First-principles data

Compound & Space group & System & Functional & Remark & E_f [eV] \\
\hline
TlGaO2 & Ima2 & neutral interstitial Ar (Ar_i), 32-atom supercell, referenced to the pure elements & PET-OMat-S+D3(BJ) (machine-learned potential) & - & 3.65 \\
Zr3TaSi2 & Fmm2 & neutral Si vacancy, 36-atom cell, from the pure elements & HSE06 & doubtful: it includes the strain energy of another functional's geometry & 4.11 \\
Ca2Au3Zn4Sn & P-4m2 & neutral Ca vacancy, 30-atom cell, from the pure elements & BEEF-vdW & doubtful: it includes the strain energy of another functional's geometry & 2.47 \\
bismuth sodium titanate (NaBiTi2O6) & P4mm & neutral vacant Ti site (Va_Ti), 40-atom supercell, referenced to the pure elements & vdW-DF2 & - & 12.54 \\
PtAuAl4 & P4/mmm & neutral vacant Al site (Va_Al), 24-atom supercell, referenced to the pure elements & AM05 & doubtful: it includes the strain energy of another functional's geometry & 2.06 \\
La2Pt4CuSi3 & C222 & neutral vacant La site (Va_La), 40-atom supercell, referenced to the pure elements & MACE-MPA-0 (machine-learned potential) & doubtful & 4.16 \\
K5PtAuO2 & P4/mmm & neutral H interstitial, 36-atom cell, from the pure elements & BLYP & doubtful: it includes the strain energy of another functional's geometry & 0.18 \\
beryllium oxide (BeO) & Pm-3n & neutral vacant Be site (Va_Be), 48-atom simulation cell, O-rich chemical potentials & r²SCAN & - & 2.75 \\
YPtSi & Pnma & neutral Pt-on-Si antisite defect (Pt_Si), 24-atom supercell, referenced to the pure elements & PBEsol & - & 0.57 \\
Pt3TeS2Se3 & P3m1 & neutral interstitial Se (Se_i), 36-atom supercell, referenced to the pure elements & optB88-vdW & doubtful: it includes the strain energy of another functional's geometry & 2.81 \\
Ga6N5Sb & Pm & neutral vacant Ga site (Va_Ga) (site 3 of 6), 24-atom supercell, referenced to the pure elements & PET-MAD-S 1.6 (machine-learned potential) & - & -0.10 \\
Ga4B3As7 & Cm & neutral vacant Ga site (Va_Ga) (site 1 of 4), 42-atom supercell, referenced to the pure elements & PBEsol & doubtful & 1.35 \\
IrNi3Si2 & Pmc21 & neutral vacant Si site (Va_Si) (next to 1 Ir and 8 Ni), 24-atom supercell, referenced to the pure elements & r²SCAN & - & 3.30 \\
sodium aluminum fluoride (Na3AlF6) & P21/c & neutral vacant F site (Va_F) (site 3 of 3), 40-atom supercell, referenced to the pure elements & HSE06 & doubtful: it includes the strain energy of another functional's geometry & 6.93 \\
NaSr3TaO6 & R-3c & neutral Ta-on-Na antisite defect (Ta_Na), 44-atom supercell, referenced to the pure elements & PBEsol & - & 3.31 \\
Zr3CoAl3Sn2 & P31m & neutral Co-on-Sn antisite defect (Co_Sn), 27-atom supercell, referenced to the pure elements & HSE06 & doubtful: it includes the strain energy of another functional's geometry & 0.62 \\
Sr2Rh3Pt & R-3m & neutral Rh-on-Pt antisite, 24-atom cell, from the pure elements & OFR2 & doubtful: it includes the strain energy of another functional's geometry & 1.21 \\
Au2Ag7InSn2 & P3m1 & neutral vacant Au site (Va_Au) (next to 6 Ag and 6 Au), 48-atom supercell, referenced to the pure elements & PBEsol & - & 0.88 \\
Sn3Ge9Si2 & P1 & neutral vacant Ge site (Va_Ge) (site 2 of 9), 28-atom supercell, referenced to the pure elements & BEEF-vdW & doubtful: it includes the strain energy of another functional's geometry & 1.25 \\
PdAg5Sn2 & P3m1 & neutral vacant Pd site (Va_Pd), 32-atom supercell, referenced to the pure elements & PET-OMAD-S (machine-learned potential) & - & 1.08 \\
Ni5SiSe2 & - & neutral Ni-on-Se antisite defect (Ni_Se) in a sheet, 32-atom supercell, referenced to the pure elements & SCAN+rVV10 & doubtful: it includes the strain energy of another functional's geometry & 3.30 \\
ZrTaMo2S8 & P-6m2 & neutral vacant S site (Va_S) (site 3 of 4), 36-atom supercell, referenced to the pure elements & PET-MAD-S 1.6 (machine-learned potential) & doubtful: it includes the strain energy of another functional's geometry & 3.05 \\
Ir3RhSi4 & Pm & neutral vacant Si site (Va_Si) (site 3 of 4), 32-atom supercell, referenced to the pure elements & PBEsol & - & 3.56 \\
Ga2O3 & P63/mmc & neutral F interstitial, 40-atom cell, O-rich & r²SCAN & - & 1.45 \\
RhCu2In & I-4m2 & neutral vacant Cu site (Va_Cu) (site 2 of 2), 32-atom supercell, referenced to the pure elements & HSE06 & doubtful: it includes the strain energy of another functional's geometry & 0.87 \\
MoMn2B4 & Immm & neutral vacant B site (Va_B) (9-fold site), 35-atom supercell, referenced to the pure elements & HSE06 & doubtful: it includes the strain energy of another functional's geometry & 1.00 \\
TiSbTe & C2/m & neutral Sb-on-Ti antisite defect (Sb_Ti), 30-atom supercell, referenced to the pure elements & PET-MAD-S 1.6 (machine-learned potential) & - & 2.83 \\
ZrIn6 & Fm-3m & neutral In-on-Zr antisite defect (In_Zr), 28-atom simulation cell, In-rich chemical potentials & LDA & - & 1.24 \\
Na2LiTlCl6 & R3 & neutral vacant Tl site (Va_Tl), 40-atom supercell, referenced to the pure elements & MACE-MPA-0 (machine-learned potential) & - & 5.01 \\
Ba3Fe2BiO9 & P-3m1 & neutral vacant Ba site (Va_Ba) (site 1 of 2), 30-atom supercell, referenced to the pure elements & PBEsol & - & 8.01 \\
Pt3S2Se2Te2 & Cm & neutral vacant Se site (Va_Se) (site 2 of 2), 36-atom supercell, referenced to the pure elements & HSE06+D3(BJ) & doubtful: it includes the strain energy of another functional's geometry & 2.47 \\
Sc7Ga3N2 & Cmmm & neutral interstitial Ga (Ga_i), 24-atom supercell, referenced to the pure elements & r²SCAN-L & doubtful: it includes the strain energy of another functional's geometry & 1.09 \\